Computed values

crystal; system; theory; remark; result
InGaZnO4 (amorphous, low density, 5.53 g/cm³); "O atom (bonded to 1 In, 1 Ga and 1 Zn; 2.78 Å from the defect) at interstitial H (charge -1; as H on metal; nearest metals Zn at 1.6 Å, Zn at 1.7 Å, Zn at 2.5 Å, Zn at 2.9 Å and Zn at 3.1 Å)"; LAK on r2SCAN geometries; "such values missed their lab check; a learned potential made the glass; usually not the lowest form at this charge; includes a lasting rearrangement of the glass"; ¹⁷O quadrupole coupling C_Q (eQV_zz/h) 4.18 MHz
reaction Ru(cymene)(chd)* → Ru(cyclo[C(C(CH3)2)CHCHC(CH3)CHCH])(chd)* + H* on Ru(0001) precovered with 10.1 H per nm²; 1.59 nm² cell, chd: 1,3-cyclohexadiene, cymene: p-cymene; optB88-vdW//rev-vdW-DF2; "the same calculation in rev-vdW-DF2 missed its lab check on clean surfaces' barriers; the search may have missed a lower arrangement of the layer; any barrier to entering the layer is left out"; apparent activation energy relative to the gas-phase reactant -0.98 eV
amorphous SiO2 with a surface OH density of 4.1 nm⁻²; gain peak (mostly the O-H stretch of hydrogen-bonded OH bonded to Hf and Si) in the infrared difference spectrum (after less before, reacting groups only, field normal to the surface, 20 cm-1 line width) of the step O-H* + HfCl4 → O-HfCl3* + HCl, 1.5 nm² per periodic cell; r2SCAN+rVV10; "not checked against measurements; one small patch, and a learned potential made the glass; the product may have lower forms"; increase in infrared intensity per cell (equivalent single line of the same height) 94 km/mol
isolated slab with 8 metal-atom layers built from bulk P42/nmc HfO2 in the (100) orientation; indexed with a = 3.6 Å, b = 3.6 Å, c = 5.2 Å, 1 × (O → 2 Cl) per 37 Å² surface cell on each side; r2SCAN+rVV10; "not checked against measurements; it may have no barrier to the lower form; only metastable; the k-mesh can miss a band edge"; "ionisation energy I (mean of top and bottom faces) 8.28 eV; E_vac − E_CBM averaged over both faces 4.19 eV; theoretical band-gap energy (counting any surface states) 4.09 eV"